reaction Ta(N(CH3)2)5* → Ta(CH3NCH2)(N(CH3)2)4* + H* on Al-terminated Al3Ta(110) by rev-vdW-DF2 (remark: this method puts whole depositions too far uphill) → ΔrE for separately adsorbed species 0.01 eV
a-Si₃N₄ surface bearing 4.3 NH₂ groups and 4.3 NH groups per nm², reaction N-H* + HfCp(NMe2)3 → N-Hf(C5H5)(NMe2)2* + HNMe2 (HfCp(NMe2)3 = (cyclopentadienyl)tris(dimethylamido)hafnium) at a full inhibitor layer of butyltrihydroxysilane (bound by Si(nBu)(OH)3 + NH2* → SiC4H11O3* + NH3; 3.4 per nm²), less one molecule per cell,, 1.16 nm² cell by optB88-vdW//r²SCAN+rVV10 (remark: not checked against measurements; its edge-sharing tetrahedra may be unusually reactive; one patch of a glass that a learned potential made; the reference layer relaxed to a lower form; the slab has a lower form) → ΔEr for forming the adsorbed products from the non-interacting reactants 0.93 eV, reaction energy between isolated reactants and isolated products 0.61 eV